Calculated properties

compound, space group, case, functional, remark, result
Ni₂Pt₃Fe₇, P2/m, "neutral Fe vacancy (site 2 of 5), periodic cell with 24 atoms", DFT (r2SCAN), -, electronic DOS in a window of about ±0.4 eV centered on the Fermi energy 0.672 states/eV per atom; spin polarization ratio near the Fermi energy -58.90 %; total spin moment per cell 44.82 μB; largest on-site spin moment 3.273 μB
six-layer hexagonal barium ruthenate, -, "La substituting for Ba (site 1 of 2), 1-in-6 replacement", mBEEF, -, electronic DOS in a window of about ±0.4 eV centered on the Fermi energy 0.611 states/eV per atom
VNbS₅, P2₁/m, -, DFT (PBEsol), -, electronic DOS in a window of about ±0.4 eV centered on the Fermi energy 0.404 states/eV per atom
Al₂Cu₄HfCa, P6̄m2, "neutral Hf vacancy, periodic cell with 32 atoms", hybrid DFT (HSE06), -, electronic DOS in a window of about ±0.4 eV centered on the Fermi energy 0.352 states/eV per atom
Ru₂LaSrGe₂, P4mm, "Ga substituting for Ge (site 1 of 2), 1-in-8 replacement", DFT (PBEsol), -, electronic DOS in a window of about ±0.4 eV centered on the Fermi energy 0.647 states/eV per atom
Cu₃Ni₈, C2/m, "neutral N interstitial defect, periodic cell with 33 atoms", DFT (r2SCAN), -, electronic DOS in a window of about ±0.4 eV centered on the Fermi energy 1.024 states/eV per atom; spin polarization ratio near the Fermi energy -58.76 %; total spin moment per cell 11.63 μB; largest on-site spin moment 0.752 μB
Zr6RuIn, R-3, -, hybrid DFT (HSE06), -, electronic DOS in a window of about ±0.4 eV centered on the Fermi energy 0.747 states/eV per atom
BiAuPd₁₄, P4/mmm, "neutral Au-on-Pd antisite (site 4 of 5), periodic cell with 32 atoms", r²SCAN+SOC, -, electronic DOS in a window of about ±0.4 eV centered on the Fermi energy 1.235 states/eV per atom
A15 trimolybdenum silicide, -, "Re substituting for Si, 1-in-8 replacement", DFT (PBEsol), -, electronic DOS in a window of about ±0.4 eV centered on the Fermi energy 0.598 states/eV per atom
antiperovskite MgCo3C, Pm-3m, "Pb substituting for Mg, 1 in 8", DFT (LDA), doubtful, electronic DOS in a window of about ±0.4 eV centered on the Fermi energy 1.095 states/eV per atom; total spin moment per cell 4.918 μB
Hf2PtSi3, Fmmm, -, WC, -, electronic DOS in a window of about ±0.4 eV centered on the Fermi energy 0.321 states/eV per atom
Ba6Sr5CaMg4, C2/m, -, DFT (r2SCAN), -, electronic DOS in a window of about ±0.4 eV centered on the Fermi energy 1.175 states/eV per atom; mixing energy relative to Ba₃Sr₃Mg₂ and Ba₃Ca₃Mg₂ in the Immm structure 2.607 meV per atom
Al₄Au₈Ca, C2/m, "neutral Al vacancy, periodic cell with 26 atoms", DFT (PBEsol), -, electronic DOS in a window of about ±0.4 eV centered on the Fermi energy 0.349 states/eV per atom
InCa₄Sb, P4/mmm, "neutral Sb-on-Ca antisite, periodic cell with 24 atoms", DFT (LDA), -, electronic DOS in a window of about ±0.4 eV centered on the Fermi energy 0.478 states/eV per atom
Ge₆SiC, R3m, "neutral Si vacancy, periodic cell with 32 atoms", GFN1-xTB (tight binding), -, electronic DOS in a window of about ±0.4 eV centered on the Fermi energy 0.284 states/eV per atom
WAs2, C2/m, "Fe substituting for W, 1 in 12", SG4, -, electronic DOS in a window of about ±0.4 eV centered on the Fermi energy 0.407 states/eV per atom
WAl5, P6322, "Ta substituting for W, 1 in 6", DFT (PBEsol), -, electronic DOS in a window of about ±0.4 eV centered on the Fermi energy 0.190 states/eV per atom
NiCo₂W, P4/mmm, "Fe substituting for Ni, 1-in-8 replacement", optB86b-vdW, "doubtful: the average over energy may be far from the value at the Fermi level itself, and can even change the other way", electronic DOS in a window of about ±0.4 eV centered on the Fermi energy 0.791 states/eV per atom
PtIrBa₂Ge, P4/nmm, "neutral Pt vacancy, periodic cell with 30 atoms", rev-vdW-DF2, -, electronic DOS in a window of about ±0.4 eV centered on the Fermi energy 0.455 states/eV per atom
Ir₂MnHf, Pmmm, "neutral Ir vacancy (site 2 of 2), periodic cell with 32 atoms", DFT (PBEsol), -, electronic DOS in a window of about ±0.4 eV centered on the Fermi energy 0.566 states/eV per atom; total spin moment per cell 0.000 μB; largest on-site spin moment 3.373 μB
Pt3Ag3Te8, R-3m, "neutral Ag-on-Te antisite (next to 1 Ag and 3 Pt), 28-atom cell", hybrid DFT (HSE06), -, electronic DOS in a window of about ±0.4 eV centered on the Fermi energy 0.429 states/eV per atom
Ni₃PdZr₃As₄, Pm, "neutral As vacancy (next to 2 Ni, 2 Pd and 3 Zr), periodic cell with 33 atoms", hybrid DFT (HSE06), -, electronic DOS in a window of about ±0.4 eV centered on the Fermi energy 0.294 states/eV per atom
InAuSr, Pnma, -, DFT (r2SCAN), -, electronic DOS in a window of about ±0.4 eV centered on the Fermi energy 0.463 states/eV per atom
Mg6Ag5Sn, C2/m, "neutral Ag vacancy (site 3 of 3), 24-atom cell", DFT (r2SCAN), -, electronic DOS in a window of about ±0.4 eV centered on the Fermi energy 0.281 states/eV per atom